First-principles data

1. beta-gallium sesquioxide (space group C2/m), Ga-site Ag, charge -2, on the Ga site with 6 O at 1.94 to 2.07 Å, atom: Ga with 6 O at 1.87 to 2.10 Å, 3.1 Å from the defect: r2SCAN ΔSCF (remark: such values missed their lab check, which had only other elements) Ga 2p core-level shift relative to the same site in the perfect crystal -0.93 eV, Ga 2p core-level shift with respect to the site-averaged pristine bulk value -0.98 eV, initial-state contribution to the Ga 2p core-level shift relative to the same site in the perfect crystal -0.91 eV, final-state contribution to the Ga 2p core-level shift relative to the same site in the perfect crystal -0.02 eV
2. Hf0.5Zr0.5O2 (monoclinic, P21/c) with anion-site fractions of 3.12% N and 3.12% F, stress-free, one quasi-random Hf16Zr16O60N2F2 cell: r2SCAN+rVV10 CN_eff(N) 4.0, average bond length of N 2.138 Å, CN_eff(F) 2.9, average bond length of F 2.212 Å